Nb₂W₅ in R-3m
functional: hybrid DFT (HSE06)
remark: without LO-TO splitting
highest phonon wavenumber at q = 0 (without LO–TO splitting): 250 cm^-1

cubic perovskite SrSiO₃, [110] axis strained uniaxially by -1.6%
functional: DFT (r2SCAN)
remark: without LO-TO splitting
highest phonon wavenumber at q = 0 (without LO–TO splitting): 668 cm^-1